Calculated properties

Formula  Symmetry  System  Theory  Formation enthalpy [eV atom⁻¹]  measured
InTeI  P21/c  -  r²SCAN+rVV10  -0.53  -
GeBrF  P21/c  -  r²SCAN+D4  -1.37  -
vanadium chromium hydride VCrH2  P2/m  -  DFT (r2SCAN)  -0.05  -
praseodymium palladium silicide PrPdSi3  I4mm  -  DFT (r2SCAN)  -0.67  -
Sc2Cu2In  P4/mbm  -  DFT (r2SCAN)  -0.42  -
NaSrBrCl2  P63mc  -  DFT-PBEsol  -2.11  -
yttrium zinc silicide YZnSi  P63/mmc  -  DFT (r2SCAN)  -0.72  -
RbAg3TeSe  C2/m  -  r²SCAN+rVV10  -0.49  -
LiRuIr2Zn2 intermetallic  Amm2  ISPIN = 1  DFT (r2SCAN)  -0.12  -
Hf2IrCuSn2 intermetallic  I-42d  -  DFT (r2SCAN)  -0.65  -
ThBe2Sn2  P-3m1  -  DFT (r2SCAN)  -0.11  -
lanthanum zirconium nitride LaZrN2  R-3m  -  r²SCAN+rVV10  -1.84  -
marcasite-type FeP2  -  -  DFT (r2SCAN)  -0.43  formation enthalpy = -42 kcal/mol (298 K)
CsCl-type LaTl  Pm-3m  -  DFT (r2SCAN)  -0.54  -
bismuth zinc telluride Bi2ZnTe4  C2  -  r²SCAN+D4  -0.18  -
SrAlSi  P63/mmc  -  DFT-PBEsol  -0.41  -